Simulation summary

HSE06+D3 predicts that alpha-CO in P213 (at 1 GPa) has a lowest optical phonon at the zone centre (negative if imaginary) of 52.82 cm⁻¹.